Compound & Symmetry & Case & Functional & Remark & Result \\
\hline
VWS₄ & P3̄m1, No. 164 & biaxial ε∥ = +1%, (0001) plane & PBE+D3(BJ) & - & average DOS within approximately ±0.4 eV of the Fermi level 0.273 states/eV per atom; spin polarisation near the Fermi level -21.39 %; maximum local spin moment 0.735 μ_B; energy relative to the unstrained structure 2.562 meV atom⁻¹; mean in-plane stress (negative in compression) 2.584 GPa \\
Co₆YCeB₄ & P6/mmm, No. 191 & - & PBE & - & average DOS within approximately ±0.4 eV of the Fermi level 0.594 states/eV per atom \\
CoMnS & P4̄3m, No. 215 & - & BLYP & - & average DOS within approximately ±0.4 eV of the Fermi level 0.768 states/eV per atom; spin polarisation near the Fermi level 34.57 %; maximum local spin moment 3.578 μ_B \\
RbC8 & Fddd & -1.2% uniaxial strain along [010] & revPBE & doubtful & average DOS within approximately ±0.4 eV of the Fermi level 0.180 states/eV per atom \\
VW₃S₄Te₄ & P3m1, No. 156 & - & LDA & - & average DOS within approximately ±0.4 eV of the Fermi level 0.228 states/eV per atom; spin polarisation near the Fermi level -19.73 %; maximum local spin moment 0.569 μ_B \\
Ni₂Hf₃Si₃ & Cmcm, No. 63 & (100) in-plane biaxial strain of +3.6%, no out-of-plane cell relaxation & PBEsol & - & average DOS within approximately ±0.4 eV of the Fermi level 0.519 states/eV per atom; energy relative to the unstrained structure 44.86 meV atom⁻¹; mean in-plane stress (negative in compression) 12.51 GPa \\
TiVO4 & P21/c & - & revPBE & - & average DOS within approximately ±0.4 eV of the Fermi level 0.413 states/eV per atom; spin polarisation near the Fermi level 95.00 %; maximum local spin moment 0.933 μ_B \\
AuCu3O8 & Amm2 & at 8 GPa & r2SCAN+rVV10 & - & average DOS within approximately ±0.4 eV of the Fermi level 0.549 states/eV per atom \\
Ga₃N₂Sb & P3m1, No. 156 & - & LDA & doubtful & average DOS within approximately ±0.4 eV of the Fermi level 0.203 states/eV per atom \\
Ni₈FeMn₇ & Fmmm, No. 69 & +1% [100] uniaxial strain, lateral dimensions fixed & PBE & - & average DOS within approximately ±0.4 eV of the Fermi level 0.814 states/eV per atom; spin polarisation near the Fermi level -50.41 %; maximum local spin moment 3.480 μ_B; energy relative to the unstrained structure 0.718 meV atom⁻¹; σ_uniaxial (tensile > 0) 1.807 GPa \\
GeSi7C7Sn & P3m1 & +1% uniaxial strain along [0001] & PBE & - & average DOS within approximately ±0.4 eV of the Fermi level 0.144 states/eV per atom \\
MoVTi2Se8 & P2/m & - & r2SCAN & - & average DOS within approximately ±0.4 eV of the Fermi level 0.427 states/eV per atom; spin polarisation near the Fermi level 32.13 %; maximum local spin moment 1.432 μ_B \\
V₃S₄ & P6₃/m, No. 176 & ε_[112̄0] = +1.6%, uniaxial & PBE & - & average DOS within approximately ±0.4 eV of the Fermi level 0.614 states/eV per atom; energy relative to the unstrained structure 1.438 meV atom⁻¹; σ_uniaxial (tensile > 0) 1.735 GPa \\
PtMo₂TiS₈ & P3m1, No. 156 & biaxial ε∥ = -1%, (0001) plane & GFN1-xTB (tight binding) & doubtful: it relaxed to a cell whose proportions differ from the given one's by over 8% & average DOS within approximately ±0.4 eV of the Fermi level 0.514 states/eV per atom; energy relative to the unstrained structure 1.655 meV atom⁻¹; mean in-plane stress (negative in compression) -1.429 GPa \\
AlCuTa & Amm2, No. 38 & - & r2SCAN+SOC & - & average DOS within approximately ±0.4 eV of the Fermi level 0.525 states/eV per atom \\
Al2B4N5Sb & P3m1 & - & optB88-vdW & doubtful: the k-mesh, or the interpolation on it, may be too coarse & average DOS within approximately ±0.4 eV of the Fermi level 0.129 states/eV per atom \\
Al₈CuPtIr₂ & C222, No. 21 & ε_[001] = +1.2%, uniaxial & RPBE & doubtful: the average over energy may be far from the value at the Fermi level itself, and can even change the other way & average DOS within approximately ±0.4 eV of the Fermi level 0.425 states/eV per atom \\
Tl2Ba2CuO6 & I4/mmm & - & r2SCAN & - & average DOS within approximately ±0.4 eV of the Fermi level 0.115 states/eV per atom \\
HfMo₂WTe₈ & Pm, No. 6 & - & PBE+D3(BJ) & - & average DOS within approximately ±0.4 eV of the Fermi level 0.422 states/eV per atom \\
Ge2Si4C & Cm & - & PBEsol & - & average DOS within approximately ±0.4 eV of the Fermi level 0.072 states/eV per atom \\
C₅Si₇ & P3m1, No. 156 & under an applied pressure of 4.5 GPa & PBEsol & doubtful: the k-mesh, or the interpolation on it, may be too coarse & average DOS within approximately ±0.4 eV of the Fermi level 0.209 states/eV per atom \\
Hf3Zr3AlGe & R-3 & - & PBEsol & - & average DOS within approximately ±0.4 eV of the Fermi level 1.100 states/eV per atom \\
InNa₅Ge₂ & P2₁/m, No. 11 & ε_[100] = +1.6%, uniaxial & PBEsol & doubtful: the average over energy may be far from the value at the Fermi level itself, and can even change the other way & average DOS within approximately ±0.4 eV of the Fermi level 0.184 states/eV per atom \\
Ti₂Zr₃Hf₂N₇ & C2/m, No. 12 & ε_[001] = -2%, uniaxial & PBEsol & - & average DOS within approximately ±0.4 eV of the Fermi level 0.363 states/eV per atom; energy relative to the unstrained structure 6.624 meV atom⁻¹; σ_uniaxial (tensile > 0) -9.582 GPa \\